{"compound": "PbCdSSe", "space_group": "R3m", "method": "revPBE+D3(BJ)", "computed lowest direct bandgap [eV]": 1.018}
{"compound": "Pb2Zn2S3Se", "space_group": "P3m1, no. 156", "system": "at the lattice parameters of Cd2Zn2S3Se", "method": "DFT (PBEsol)", "computed lowest direct bandgap [eV]": 1.078}
{"compound": "Al4TeSeS2", "space_group": "P3m1", "system": "on the lattice of Ga4TeSeS2", "method": "r2SCAN+D4", "computed lowest direct bandgap [eV]": 1.712}
{"compound": "Sn2HfTiO6", "space_group": "Fm-3m, no. 225", "method": "DFT (PBE)", "computed lowest direct bandgap [eV]": 1.792}
{"compound": "sphalerite (zinc sulfide)", "system": "+0.8% axial strain in the [111] direction", "method": "GW (G0W0 from PBE)", "computed lowest direct bandgap [eV]": 3.293, "lab value": "unstrained ZnS (sphalerite, F-43m): band gap = 3.6 eV"}
{"compound": "ordered Na0.5Li0.5S", "space_group": "P63/mmc, no. 194", "system": "+3% (0001) biaxial strain", "method": "DFT (PBEsol)", "computed lowest direct bandgap [eV]": 1.074}
{"compound": "Sn4PtS10", "space_group": "P-3m1, no. 164", "system": "at the lattice parameters of Sn4PtSe10", "method": "hybrid DFT (HSE06)", "computed lowest direct bandgap [eV]": 1.507}
{"compound": "SrAg4CaO4", "space_group": "C2, no. 5", "method": "r2SCAN+rVV10", "computed lowest direct bandgap [eV]": 1.661}